ordered GaP0.625Sb0.375 in Pm, no. 6, neutral vacancy on the gallium sublattice (site 5 of 8), 32-atom cell, chemical potentials of the pure elements / GGA-PBEsol (remark: doubtful) / E_f: 2.87 eV
K4Pd2Te3Se in Cm, no. 8 / GGA-PBEsol / longitudinal sound speed in the polycrystalline material: 2.739 km s⁻¹ / S-wave velocity of the polycrystalline material: 1.189 km s⁻¹ / θD^el: 126.8 K
CaLaIrCu in Amm2, no. 38 / r²SCAN / enthalpy of formation: -0.45 eV/atom
Mo3Te4 in R-3, no. 148 / DFT-LDA (remark: doubtful) / calculated gap between the highest occupied and lowest unoccupied levels: 0.069 eV
Sr2As in I4/mmm, (100) surface, 9.5 Å film / r²SCAN+D4 / surface energy per unit area: 0.44 J m⁻²
(100) B2NP surface in P-4m2, no. 115, 4.3 Å thick layer / GGA-PBEsol (remark: doubtful) / electron work function: 5.67 eV
(110) HfIrSn surface in F-43m, no. 216, 6.7 Å thick layer / mBEEF / electron work function: 4.29 eV
Ag3Zn3In in P63/m, no. 176, neutral antisite indium on the zinc sublattice, 28-atom cell, chemical potentials of the pure elements / GGA-PBEsol / E_f: 0.33 eV
MgScGa in P-62m, no. 189 / MACE-MPA-0 (machine-learned potential) / Voigt–Reuss–Hill shear modulus: 43.53 GPa / Hill-averaged Young's modulus: 107.5 GPa / elastic stiffness c11: 112.8 GPa / elastic stiffness c12: 34.90 GPa / elastic stiffness c13: 52.28 GPa / elastic stiffness c33: 103.2 GPa
Ca3Au4 in R-3, Ag substituting for Au (site 1 of 3), 1 in 16 / r²SCAN / length of lattice vector a: 13.81 Å / lattice constant c: 5.886 Å / mean dopant–neighbour distance over the 8 closest atoms: 2.988 Å / per-atom volume change ΔV/V0: -0.167 %
(100) arsenopyrite-type FeAsSe surface, 10.7 Å thick layer / r²SCAN+rVV10 (remark: doubtful: it includes the strain energy of another functional's geometry) / surface energy per unit area: 1.29 J m⁻²
Ba2CuGe2O7 in P-421m, P substituting for O (next to 2 Ge), 1 in 28 / r²SCAN+rVV10 / net magnetic moment of the simulation cell (spin only): 5 μ_B / largest atomic spin magnetic moment: 0.682 μ_B
CsH2I in Pmmn, no. 59 / OFR2 (remark: doubtful) / directional harmonic mean hole mass ⟨1/mh*⟩⁻¹: 2.350 m₀
HfSnSe2Te2 in P-3m1, Ta substituting for Hf, 1 in 4 / DFT-LDA / DOS near EF (about ±0.4 eV): 0.266 states/eV per atom
(110) YZn4Ga2 surface in Cmmm, no. 65, 7.7 Å thick layer / PET-MAD-S 1.6 (machine-learned potential) / surface energy per unit area: 1.23 J m⁻²
Ti3VMoC5 in Cm, no. 8 / PET-OMAD-S (machine-learned potential) / Voigt–Reuss–Hill shear modulus: 157.1 GPa / Hill-averaged Young's modulus: 394.6 GPa / maximum zone-centre vibrational frequency of the computational cell: 664.5 1/cm / mixing energy relative to Ti3V2C5 and Ti3Mo2C5 in the C2/m structure: -3.736 meV atom⁻¹ / Poisson's ratio from the Hill-averaged bulk and shear moduli: 0.256 / longitudinal sound speed in the polycrystalline material: 8.921 km s⁻¹